DFT results

Task: estimate the r2SCAN meta-GGA result for Hg₄S₃Te in No. 160 (on the lattice of Cd4S3Te).
Answer: calculated band gap 0.0 eV

Task: estimate the PET-MAD-S 1.6 (machine-learned potential) result for RbMgSb in No. 129.
Answer: formation energy -0.7 eV per atom

Q: What does r2SCAN meta-GGA give for TaMoNiAl in No. 216?
A: The formation energy is -0.2 eV per atom.

Q: What does HSE06 hybrid DFT give for BaAu₃Ag₂ in No. 191?
A: The bulk modulus is 73 GPa.